1. FeRuP3 (space group Pnma): r²SCAN+rVV10 density 6.30 g/cm³, energy above competing phases 89 meV/atom, cohesive energy 4.97 eV/atom, states at Fermi level 0.01 per eV per atom